First-principles data

With transition-state theory on rev-vdW-DF2//r²SCAN+rVV10, we obtain for bis(cyclopentadienyl)ruthenium adsorbed on 4H-SiC(0001) surface with each outermost Si atom capped by a single H (0.98 nm² slab cell, gas phase at 10 Pa) (remark: not checked against measurements; on the hexagonally stacked one of this polytype's two terraces) a log10 θeq of the intact molecule at 250 °C, neglecting reactions of -9.3.

With transition-state theory on optB88-vdW//r²SCAN+rVV10, we obtain for MoO2Cl2 adsorbed on a full inhibitor layer of butylamine (bound by BuNH2 + OH* → C4H10N* + H2O; 3.6 per nm²), less one molecule per cell, on OH-terminated amorphous Al2O3 (7.2 OH nm⁻²) (1.11 nm² slab cell, gas phase at 10 Pa) (remark: not checked against measurements; one patch of a glass that a learned potential made; the slab has a lower form; with estimated vibrations) a log10 θeq of the intact molecule at 400 °C, neglecting reactions of -4.5.

Calculations on bis(cyclopentadienyl)ruthenium adsorbed on a full inhibitor layer of acetylacetone (enol) (bound by Hacac → C5H7O2* + ½ H2; 3.4 per nm²), less one molecule per cell, on bare TiN(100) (1.78 nm² cell, gas at 10 Pa) with transition-state theory on optB88-vdW//r²SCAN+rVV10 (remark: not checked against measurements; with estimated vibrations) yield a log10 θeq of the intact molecule at 250 °C, neglecting reactions of -6.6.

With transition-state theory on optB88-vdW//r²SCAN+rVV10, we obtain for HfCl4 adsorbed on a full inhibitor layer of pyrrole (bound by pyrrole → C4H4N* + ½ H2; 4.7 per nm²), less one molecule per cell, on clean W(110) (1.48 nm² slab cell, gas phase at 10 Pa) (remark: not checked against measurements; with estimated vibrations) a log10 θeq of the intact molecule at 250 °C, neglecting reactions of -2.9.

With transition-state theory on optB88-vdW//r²SCAN+rVV10, we obtain for (cyclopentadienyl)trimethoxohafnium adsorbed on Cu2O(100) with 5.6 bridging OH per nm² (a model of copper's native oxide) (1.43 nm² cell, gas at 10 Pa) (remark: not checked against measurements) a log10 θeq of the intact molecule at 250 °C, neglecting reactions of -6.6.

Calculations on HfI4 adsorbed on a full inhibitor layer of trimethoxy(propyl)silane (bound by Si(nPr)(OMe)3 + H* → SiC5H13O2* + CH4O; 2.8 per nm²), less one molecule per cell, on OH-terminated amorphous SiO2 (4.1 OH nm⁻²) (1.45 nm² slab cell, gas phase at 10 Pa) with transition-state theory on optB88-vdW//r²SCAN+rVV10 (remark: not checked against measurements; one patch of a glass that a learned potential made; the slab has a lower form; with estimated vibrations) yield a log10 θeq of the intact molecule at 250 °C, neglecting reactions of -0.3.

With transition-state theory on rev-vdW-DF2//r²SCAN+rVV10, we obtain for tetrakis(dimethylamido)hafnium adsorbed on a full inhibitor layer of 1,2,4-triazole (bound by triazole → C2H3N3*; 3.8 per nm²), less one molecule per cell, on clean Ru(0001) (1.57 nm² slab cell, gas phase at 10 Pa) (remark: not checked against measurements; it binds more strongly between the inhibitors; with estimated vibrations) a log10 θeq of the intact molecule at 250 °C, neglecting reactions of -8.4.

Calculations on butanethiol adsorbed on β-Si3N4(0001) terminated with 6.0 Cl/nm² and 6.0 NH/nm² (1.50 nm² slab cell, gas phase at 10 Pa) with transition-state theory on ωB97M-V//r²SCAN+rVV10 (remark: not checked against measurements) yield a log10 θeq of the intact molecule at 250 °C, neglecting reactions of -9.1.

Calculations on tetrakis(dimethylamido)hafnium adsorbed on a full inhibitor layer of ethanol (bound by EtOH → C2H5O* + ½ H2; 4.7 per nm²) on clean Cu(111) (1.48 nm² slab cell, gas phase at 10 Pa) with transition-state theory on rev-vdW-DF2//r²SCAN+rVV10 (remark: not checked against measurements; with estimated vibrations) yield a log10 θeq of the intact molecule at 250 °C, neglecting reactions of -10.9.

Calculations on diethyl sulfide adsorbed on clean Mo(110) (1.12 nm² slab cell, gas phase at 10 Pa) with transition-state theory on rev-vdW-DF2//r²SCAN+rVV10 (remark: this method missed its lab check on desorption) yield a log10 θeq of the intact molecule at 250 °C, neglecting reactions of 0.0.

Calculations on HfCl4 adsorbed on amorphous WO3 with 4.1 OH per nm² (a model of tungsten's native oxide) (1.46 nm² cell, gas at 10 Pa) with transition-state theory on ωB97M-V//r²SCAN+rVV10 (remark: not checked against measurements; one patch of a glass that a learned potential made) yield a log10 θeq of the intact molecule at 250 °C, neglecting reactions of -2.0.

With transition-state theory on optB88-vdW//r²SCAN+rVV10, we obtain for tetrakis(dimethylamido)hafnium adsorbed on a full inhibitor layer of trimethoxy(propyl)silane (bound by Si(nPr)(OMe)3 → SiC5H13O2* + CH3O*; 1.3 per nm²), less one molecule per cell, on clean (001) surface of C54-TiSi2 (1.57 nm² slab cell, gas phase at 10 Pa) (remark: not checked against measurements; the slab has a lower form; with estimated vibrations) a log10 θeq of the intact molecule at 250 °C, neglecting reactions of 0.0.

Calculations on (dimethylamino)trimethylsilane adsorbed on bare amorphous HfO2 (1.19 nm² cell, gas at 10 Pa) with transition-state theory on HSE06-D3(BJ)//r²SCAN+rVV10 (remark: not checked against measurements; one patch of a glass that a learned potential made) yield a log10 θeq of the intact molecule at 250 °C, neglecting reactions of 0.0.

With transition-state theory on r²SCAN+rVV10, we obtain for bis(ethylcyclopentadienyl)ruthenium adsorbed on a full inhibitor layer of ethanol (bound by EtOH → C2H5O* + ½ H2; 5.4 per nm²), less one molecule per cell, on bare Co(0001) (1.47 nm² cell, gas at 10 Pa) (remark: not checked against measurements; the reference layer relaxed to a lower form; with estimated vibrations) a log10 θeq of the intact molecule at 250 °C, neglecting reactions of -9.4.

Calculations on (ethylcyclopentadienyl)(pyrrolyl)ruthenium adsorbed on AlN(0001) with 3/4 ML NH2 and 1/4 ML NH3 on the top-layer Al atoms (1.00 nm² slab cell, gas phase at 10 Pa) with transition-state theory on rev-vdW-DF2//r²SCAN+rVV10 (remark: not checked against measurements; the polar slab has an unscreened field) yield a log10 θeq of the intact molecule at 250 °C, neglecting reactions of -7.8.

Calculations on tricarbonyl(trimethylenemethane)ruthenium adsorbed on a full inhibitor layer of bis(dimethylamino)dimethylsilane (bound by SiMe2(NMe2)2 + H* → SiC4H12N* + C2H7N; 2.3 per nm²), less one molecule per cell, on hydroxylated m-ZrO2(-111) slab carrying 4.5 bridging OH per nm² (1.33 nm² slab cell, gas phase at 10 Pa) with transition-state theory on HSE06-D3(BJ)//r²SCAN+rVV10 (remark: not checked against measurements; with estimated vibrations) yield a log10 θeq of the intact molecule at 250 °C, neglecting reactions of -3.3.

With transition-state theory on ωB97M-V//r²SCAN+rVV10, we obtain for methylsilane adsorbed on a-Si2N2O with NH2, OH and NH surface densities of 1.7, 3.4 and 3.4 nm⁻² (1.18 nm² slab cell, gas phase at 10 Pa) (remark: not checked against measurements; one patch of a glass that a learned potential made; the slab has a lower form) a log10 θeq of the intact molecule at 250 °C, neglecting reactions of -7.3.

With transition-state theory on HSE06-D3(BJ)//r²SCAN+rVV10, we obtain for 3-hexyne adsorbed on amorphous Ta2O5 with 4.7 OH per nm² (1.27 nm² cell, gas at 10 Pa) (remark: not checked against measurements; one patch of a glass that a learned potential made; the slab has a lower form) a log10 θeq of the intact molecule at 250 °C, neglecting reactions of -2.9.